Simulation summary

Calculations on Sc₂Be₆C₄O in R3̄m, no. 166 with r2SCAN meta-GGA yield a density of 3.19 g/cm³, an energy above competing phases of -5 meV/atom and a cohesive energy of 5.80 eV/atom.